DFT results

Calculations on Ba8Rh3Ag in R-3m with r2SCAN yield a density of states within about 0.4 eV of the Fermi energy of 0.615 states/eV per atom. Calculations on Pt3Sn4 in C2/m with PET-OMat-S (machine-learned potential) yield an average volume per atom of 21.5 Å³ per atom.